DFT results

Sc3Ga5O12 in Ia-3d, Mn(Sc) center, growth conditions most conducive to defect formation by r2SCAN with HSE06 band edges (remark: further charges may be stable) → formation energy with Fermi level in mid gap 0.95 eV
2H-BaNiO3 in P63/mmc, interstitial H, in the growth that favours it most by r2SCAN with HSE06 band edges → formation energy with Fermi level in mid gap 0.28 eV
DyNbO4 in I41/a, F(O) center, growth conditions most conducive to defect formation by r2SCAN with HSE06 band edges (remark: further charges may be stable) → formation energy with Fermi level in mid gap -0.42 eV
BaGa2Ge2O8 in P21/c, Al(Ge) center, lattice site 4e (0.06, 0.08, 0.74), growth environment where the defect forms most readily by r2SCAN with HSE06 band edges (remark: further charges may be stable) → formation energy with Fermi level in mid gap 1.20 eV
orthorhombic AgAlO2, Si(Al) center, in equilibrium with the competing phases the host would decompose into by r2SCAN with HSE06 band edges (remark: further charges may be stable) → formation energy with Fermi level in mid gap -0.14 eV
alpha-Zn2V2O7 in C2/c, Mn on Zn's site, in the growth that favours it most by r2SCAN with HSE06 band edges → formation energy with Fermi level in mid gap -0.31 eV
LaTaO4 in Cmc21, W(Ta) center, growth conditions most conducive to defect formation by r2SCAN with HSE06 band edges (remark: further charges may be stable; The perfect crystal gains by a distortion that a defect or a carrier set off in another calculation, so it is probably unstable at 0 K, and these numbers are for the undistorted form) → formation energy with Fermi level in mid gap -0.90 eV
russellite Bi2WO6, Sn(Bi) center, under growth conditions most conducive to the defect, on the 4a site at (0.02, 0.08, 0) by r2SCAN with HSE06 band edges → formation energy with Fermi level in mid gap 0.48 eV